Calculated properties

hydroxylated α-cristobalite SiO2(101) (4.9 single silanols/nm²), reaction BuSH → SBu* + H* (by S-H scission, opening one of the surface's Si-O bonds; BuSH = butanethiol), 1.63 nm² of surface per supercell
functional: ωB97M-V//r2SCAN+rVV10
remark: r2SCAN+rVV10 missed its lab check on barriers
activation energy from the adsorbed state: 1.98 eV
apparent activation energy relative to the separated reactants: 1.30 eV